Calculated properties

## PtSn2Se6 in P-31m, no. 162, Br-on-Se substitution, 1/18 substitution
r2SCAN+rVV10 results
computed maximum bandgap in the neighbourhood of the Fermi energy: 0.780 eV
computed ε(lowest unoccupied) − ε(highest occupied): 0.000 eV

## Ca2Pd3Zn in R-3m, Zr substituting for Ca, 1 in 8
hybrid DFT (HSE06) results
substitution energy: 1.15 eV

## MgMn2SnO6 in R3, neutral Sn-on-Mn antisite (site 1 of 2), 40-atom cell
DFT (PBEsol) results
computed maximum bandgap in the neighbourhood of the Fermi energy: 0.831 eV
computed ε(lowest unoccupied) − ε(highest occupied): 0.000 eV

## Ca2ScAgTe4 in P2/m, Na substituting for Ca (site 2 of 2), 1 in 8
DFT (PBEsol) results
substitution energy: 1.85 eV

## Ga2Zn2YSr in C2/m, no. 12
HSE12s results
electronic DOS in a window of about ±0.4 eV centered on the Fermi energy: 0.327 states/eV per atom

## Al5Ga5CdO16 in Cm, no. 8, Sn-on-Ga substitution (site 3 of 4), 1/5 substitution
PBEsol+D3(BJ) results
remark: doubtful: it includes the strain energy of another functional's geometry
substitution energy: 2.53 eV

## Pb7S5Se2 in C2/m, Au substituting for Pb (site 4 of 4), 1 in 21
vdW-DF-cx results
remark: doubtful: it includes the strain energy of another functional's geometry
substitution energy: 2.32 eV

## MoSi2-type Au2Al in I4/mmm, Hg substituting for Al, 1 in 9
DFT (r2SCAN) results
electronic DOS in a window of about ±0.4 eV centered on the Fermi energy: 0.237 states/eV per atom

## Cu5Pt7 in C2/m, no. 12
hybrid DFT (HSE06) results
remark: doubtful: it includes the strain energy of another functional's geometry
E_form: -0.14 eV/atom

## HfTi5N5 in C2/m, Zr substituting for Hf, 1 in 4
DFT (PBEsol) results
substitution energy: 0.14 eV

## chalcopyrite SnCdP2, Sc-on-Cd substitution, 1/8 substitution
r2SCAN+D3(BJ)-ATM results
substitution energy: -0.95 eV

## CuPt8 in I4/mmm, no. 139, neutral H in an interstitial position, Pt-rich limit, 27-atom supercell
DFT (r2SCAN) results
ΔE_f: 0.57 eV

## Pt5Se7Te3 in Cm, no. 8
HSE06+D3(BJ) results
electronic DOS in a window of about ±0.4 eV centered on the Fermi energy: 0.228 states/eV per atom

## InSbS in Cm, no. 8, sheet, 1L
DFT (PBEsol) results
electron band mass: 0.71 m_e

## Sc3Sb2S in P-3m1, no. 164, (11-20)-oriented surface, d_slab = 3.9 Å
hybrid DFT (HSE06) results
electronic DOS in a window of about ±0.2 eV centered on the Fermi energy: 0.430 states/eV per atom

## RuCa2H6 in Fm-3m, no. 225, (111)-oriented surface, d_slab = 16.4 Å
DFT (PBEsol) results
conduction band minimum below the vacuum level: 1.64 eV